Computed values

corundum (Al2O3), C dopant on an Al site paired with a Ga dopant on an Al site, charge 0, spin 1/2, about C1 symmetry, nucleus: Ga with 6 O at 1.79 to 2.23 Å, part of the defect, 3.18 Å from the atom with the most spin; DFT-HSE06 (remark: this charge is never the stable one; the sign means little, as η is near 1); quadrupole coupling eQVzz/h of ⁶⁹Ga -29.5 MHz; field-gradient asymmetry η 0.91